Crystal & Space group & Method & Mass density [g/cm3] & Energy relative to competing phases [meV atom⁻¹] & Electronic DOS g(E_F) [per eV per atom] \\
\hline
F2I2PdPt2RhSe4 & Pm, #6 & rev-vdW-DF2 & 7.48 & 85 & 0.23 \\